DFT results

compound & space group & functional & remark & E$_f$ [eV atom⁻¹] \\
\hline
Ag2HgGeSe4 & I-42m & HSE & - & -0.3 \\
monoclinic GaLuY$_3$B$_3$ & Cm & r²SCAN & - & -0.4 \\
orthorhombic Ag$_2$V & Cmcm & HSE & not the ground state; doubtful: the cell isn't fully relaxed & 0.1 \\
trigonal GaIn$_5$P$_6$ & P31m & DFT-LDA & doubtful: it includes the strain energy of another functional's geometry & -0.2 \\
MgTiCu4In2 & P4/mmm & OFR2 & - & -0.1 \\
Ba3Ca3Sr2Ta4O18 & P-6 & r2SCAN+D3(BJ) & - & -3.3 \\
tetragonal Ga$_5$IrHf & P4/mmm & HSE & - & -0.5 \\
Ti3WCN3 & P4/mmm & mBEEF & - & -1.2 \\